Simulation summary

[r2SCAN+rVV10] Ba6Sb2NSe (P21/c): ΔHf = -1.28 eV/atom
[DFT (r2SCAN)] YNi4Pt (F-43m): ΔHf = -0.37 eV/atom
[r2SCAN+rVV10] Y5Ru2Te2 (Cmcm): ΔHf = -0.87 eV/atom
[DFT (r2SCAN)] Sc8AsSe3S4 (R-3m): ΔHf = -1.95 eV/atom
[DFT (r2SCAN)] Ta2Nb2Ru (I4/mmm): ΔHf = -0.25 eV/atom
[DFT (r2SCAN)] Pd8AlSn2 (Immm): ΔHf = -0.53 eV/atom
[r2SCAN+rVV10] Cs2PbCd2S4 (C2/m): ΔHf = -1.02 eV/atom
[DFT (r2SCAN)] TlAgTiF6 (P3): ΔHf = -2.77 eV/atom
[DFT (r2SCAN)] Tb4Si2O7S3 (I41/amd): ΔHf = -3.19 eV/atom
[DFT (r2SCAN)] VNiPt6 (P4/mmm): ΔHf = -0.34 eV/atom
[DFT (r2SCAN)] AlTc3O12 (R3c): ΔHf = -1.73 eV/atom
[DFT (r2SCAN)] ScTiRu2 (P4/mmm): ΔHf = -0.72 eV/atom
[DFT (r2SCAN)] Ac2CdOsO8 (P-1): ΔHf = -2.16 eV/atom
[DFT (r2SCAN)] Rh2HfIn (P4/mmm): ΔHf = -0.82 eV/atom
[r2SCAN+rVV10] Ag2(SH)Cl (P4mm): ΔHf = -0.32 eV/atom
[DFT (r2SCAN)] Sc3MnC4 (Immm): ΔHf = -0.55 eV/atom